Computed values

| formula | symmetry | case | functional | remark | result |
|---|---|---|---|---|---|
| alpha-alumina | R-3c, No. 167 | defect pair of a magnesium-for-aluminum substitution and a carbon-for-aluminum substitution, charge 0, atom: C with 3 O at 1.28 to 1.32 Å, part of the defect | r2SCAN ΔSCF | such values missed their lab check; less sure, as charge may have moved towards the hole | core-level C 1s binding-energy shift (relative to C on Al's site at charge +1) -0.43 eV; final-state (screening) part of the C 1s shift (relative to C on Al's site at charge +1) 0.06 eV |
| amorphous SiO2 after drying, with 1.4 free OH/nm² and exposed, strained Si centers | - | C atom (bonded to 3 H and Al; one of 2 alike) of intact adsorbed AlMe2Cl, surface coverage 0.69 nm⁻² | HSE06 ΔSCF on r2SCAN+rVV10 geometries | not checked against measurements; one small patch, and a learned potential made the glass; the surface is metastable, as it has a lower form; at best metastable, as a reacted form is lower | core-level C 1s binding-energy shift (relative to C bonded to 3 H and Al in gaseous AlMe2Cl) -0.49 eV |
| bare Si(100) slab with p(2×2) dimer buckling | - | C atom (in C4H10Al; bonded to 2 H, C and Al; one of 2 alike) of reacted AlEt3 (split into C4H10Al (on Si) and C2H5 (on Si)), surface coverage 0.85 nm⁻² | HSE06 ΔSCF on r2SCAN+rVV10 geometries | not checked against measurements; other products may be lower | core-level C 1s binding-energy shift (relative to C bonded to 2 H, C and Al in gaseous AlEt3) -1.27 eV |
| hydroxylated monoclinic HfO2 (-111) facet with 2.3 terminal OH and 2.3 μ-OH groups per nm² | - | C atom (in C8H21HfN2O; bonded to 3 H and C; one of 4 alike) of the adsorbed product of the step O-Hf(NEt2)3* + H2O → O-Hf(NEt2)2(OH)* + HNEt2 (earlier: Hf(NEt2)4 binds at O-H and loses NEt2 as HNEt2), surface coverage 0.76 nm⁻² | r2SCAN ΔSCF on r2SCAN+rVV10 geometries | not checked against measurements; the product may have lower forms | core-level C 1s binding-energy shift (relative to C bonded to 3 H and C in gaseous Hf(NEt2)4) -0.28 eV; initial-state part of the C 1s shift (relative to C bonded to 3 H and C in gaseous Hf(NEt2)4) 0.58 eV; final-state (screening) part of the C 1s shift (relative to C bonded to 3 H and C in gaseous Hf(NEt2)4) -0.86 eV |
| SiO2 on (11-20)-oriented SiC (4H polytype) | - | C atom (bonded to 1 O at 1.45 Å and 3 Si at 1.86 to 1.92 Å; 2.2 Å from the defect's centre; 0.7 Å into the 4H-SiC from the interface) at a Si dangling bond (backed by three C) with added F (charge 0; 0.2 Å into the 4H-SiC from the interface) in a stack | r2SCAN ΔSCF on HSE06 geometries | atoms' shifts narrowly missed their lab check; one small model of the interface | core-level C 1s binding-energy shift (relative to the mean line inside the 4H-SiC without the defect) 1.68 eV |
| clean TiN(100) | - | C atom (bonded to H, 2 C and Co; one of 2 alike) of intact adsorbed CoCp(CO)2, surface coverage 0.86 nm⁻² | RPBE ΔSCF on r2SCAN+rVV10 geometries | not checked against measurements; partly dissociated, with a bond stretched by over 18% | core-level C 1s binding-energy shift (relative to C bonded to H, 2 C and Co in gaseous CoCp(CO)2, after adding the adsorbate-free surface's work function) -3.78 eV |
| hydroxylated monoclinic ZrO2 (-111) facet with 4.5 μ-OH groups per nm² | - | C atom (in C5H9O2; bonded to 3 H and C; one of 3 alike) of reacted tBuCOOH (split into C5H9O2 (on Zr) and H (on O)), surface coverage 0.75 nm⁻² | r2SCAN ΔSCF on r2SCAN+rVV10 geometries | not checked against measurements; other products may be lower | core-level C 1s binding-energy shift (relative to C bonded to 3 H and C in gaseous tBuCOOH) -0.91 eV; initial-state part of the C 1s shift (relative to C bonded to 3 H and C in gaseous tBuCOOH) -0.04 eV; final-state (screening) part of the C 1s shift (relative to C bonded to 3 H and C in gaseous tBuCOOH) -0.87 eV |
| clean Ru(0001) surface | - | C atom (bonded to 3 F, and to Ru of the surface) of intact adsorbed CF3, surface coverage 0.99 nm⁻² | RPBE ΔSCF on r2SCAN+rVV10 geometries | not checked against measurements | core-level C 1s binding-energy shift (relative to C bonded to 4 H in gaseous CH4, after adding the adsorbate-free surface's work function) 3.35 eV |
| clean Ir(111) surface | - | C atom (in C14H17Ru; bonded to 3 H and C; 3.3 Å above the adsorbate-free surface's top heavy atom) of reacted Ru(EtCp)2 (split into C14H17Ru (on Ir) and H (on Ir)), surface coverage 0.98 nm⁻² | r2SCAN ΔSCF on r2SCAN+rVV10 geometries | not checked against measurements; other products may be lower | core-level C 1s binding-energy shift (relative to C bonded to 3 H and C in gaseous Ru(EtCp)2, after adding the adsorbate-free surface's work function) -0.43 eV; initial-state part of the C 1s shift (relative to C bonded to 3 H and C in gaseous Ru(EtCp)2, after adding the adsorbate-free surface's work function) 1.51 eV; final-state (screening) part of the C 1s shift (relative to C bonded to 3 H and C in gaseous Ru(EtCp)2, after adding the adsorbate-free surface's work function) -1.94 eV |
| clean Mo(110) surface | - | C atom (in C6H16NSi; bonded to 3 H and C; one of 4 alike) of reacted SiH3(NiPr2) (split into C6H16NSi (on Mo) and H (on Mo)), surface coverage 0.89 nm⁻² | RPBE ΔSCF on r2SCAN+rVV10 geometries | not checked against measurements; other products may be lower; a charge-transfer final state, so the main line may lie higher | core-level C 1s binding-energy shift (relative to C bonded to 3 H and C in gaseous SiH3(NiPr2), after adding the adsorbate-free surface's work function) -1.16 eV |
| (001)-oriented anatase TiO2 after surface hydroxylation (4.7 × 10¹⁴ terminal OH groups/cm²) | - | C atom (in C9H21O3Ti; bonded to 3 H and C; one of 6 alike) of the adsorbed product of the step O-H* + Ti(OiPr)4 → O-Ti(OiPr)3* + iPrOH, surface coverage 0.78 nm⁻² | r2SCAN ΔSCF on r2SCAN+rVV10 geometries | not checked against measurements; the real surface's full reconstruction is left out; the product may have lower forms | core-level C 1s binding-energy shift (relative to C bonded to 3 H and C in gaseous Ti(OiPr)4) -0.47 eV; initial-state part of the C 1s shift (relative to C bonded to 3 H and C in gaseous Ti(OiPr)4) 0.41 eV; final-state (screening) part of the C 1s shift (relative to C bonded to 3 H and C in gaseous Ti(OiPr)4) -0.88 eV |
| clean W(110) surface | - | C atom (in C10H9ClHf; bonded to 2 C and Hf, and to 2 W of the surface) of reacted HfCp2Cl2 (split into C10H9ClHf (on W), H (on W) and Cl (on W)), surface coverage 0.88 nm⁻² | RPBE ΔSCF on r2SCAN+rVV10 geometries | not checked against measurements; other products may be lower | core-level C 1s binding-energy shift (relative to C bonded to H, 2 C and Hf in gaseous HfCp2Cl2, after adding the adsorbate-free surface's work function) -1.33 eV |